gas-phase dissociative electron attachment e⁻ + Mg(OH)(hfac) → Mg(hfac)⁻ + OH, hfac: hexafluoroacetylacetonato by PBE0-D3(BJ)//ωB97X-D3(BJ) (remark: not checked against measurements; a ground state's spin is unsure) -> thermochemical threshold energy at 0 K 2.73 eV
gas-phase dissociative electron attachment e⁻ + Hf(vinyl)(NMe2)3 → Hf(NMe2)3 + C2H3⁻ by B2GP-PLYP-D3(BJ)//ωB97X-D3(BJ) (remark: not checked against measurements) -> thermochemical threshold energy at 0 K 3.35 eV
the gas-phase dissociative electron attachment e⁻ + GaMe2Ph → GaMePh⁻ + CH3 by CCSD(T)//ωB97X-D3(BJ) (remark: not checked against measurements) -> thermochemical threshold energy at 0 K 1.97 eV
gas-phase ion-pair formation e⁻ + SiMe3(CF3) → SiMe3⁺ + CF3⁻ + e⁻ by CCSD(T)//ωB97X-D3(BJ) (remark: not checked against measurements) -> thermochemical threshold energy at 0 K 8.54 eV
[YCl2(py)]⁻ formation by dissociative electron attachment to gas-phase YCl3(py), with a neutral Cl atom as co-fragment, py: pyridine by ωB97M-V//ωB97X-D3(BJ) (remark: not checked against measurements) -> thermochemical threshold energy at 0 K 3.24 eV
GaCl2(N(SiMe3)2) + e⁻ → GaCl2 + [N(SiMe3)2]⁺ (rearranged) + 2 e⁻, gas phase, hmds: bis(trimethylsilyl)amido by PBE0-D3(BJ)//ωB97X-D3(BJ) (remark: not checked against measurements) -> thermochemical threshold energy at 0 K 9.44 eV
the gas-phase ion-pair formation e⁻ + La(NMe2)2(OH) → La(NMe2)2⁺ + OH⁻ + e⁻ by B2GP-PLYP-D3(BJ)//ωB97X-D3(BJ) (remark: not checked against measurements) -> thermochemical threshold energy at 0 K 8.02 eV
gas-phase dissociative electron attachment e⁻ + PH(NEt2)2 → PH(NEt2) + NEt2⁻ by ωB97M-V//ωB97X-D3(BJ) (remark: not checked against measurements) -> thermochemical threshold energy at 0 K 2.16 eV
gas-phase dissociative ionization e⁻ + LaPhCl2 → LaCl2 + Ph⁺ + 2 e⁻ by ωB97M-V//ωB97X-D3(BJ) (remark: not checked against measurements) -> thermochemical threshold energy at 0 K 11.56 eV
gas-phase dissociative electron attachment e⁻ + AsMe2(OSiMe3) → AsMe2⁻ + OSiMe3 by PBE0-D3(BJ)//ωB97X-D3(BJ) (remark: not checked against measurements) -> thermochemical threshold energy at 0 K 3.04 eV
electron-impact ionization of the gaseous pyridine adduct of Co(CO)2(NO) with loss of neutral pyridine, giving Co(CO)2(NO)⁺ and 2 electrons, py: pyridine by r2SCAN-D4//ωB97X-D3(BJ) (remark: not checked against measurements) -> thermochemical threshold energy at 0 K 9.40 eV
gas-phase dissociative ionization e⁻ + FeCpMe(CO)2 → FeCp(CO)2 + CH3⁺ + 2 e⁻ by B2GP-PLYP-D3(BJ)//ωB97X-D3(BJ) (remark: not checked against measurements; spin-contaminated) -> thermochemical threshold energy at 0 K 11.86 eV